DFT results

compound & symmetry & system & theory & result \\
\hline
4H-silicon carbide & - & substitutional Be impurity at the Si site, on the 2b site with 4 C neighbours at a mean 1.89 Å & DFT (r2SCAN) & nearest-neighbor Be-C distance (charge state -1) 1.84 Å; off-center displacement of Be (charge state -1) 0.18 Å \\
C & Fd-3m & Be on C's site & hybrid DFT (HSE06) & nearest-neighbor Be-C distance (charge state -2) 1.64 Å; off-center displacement of Be (charge state -2) 0.00 Å \\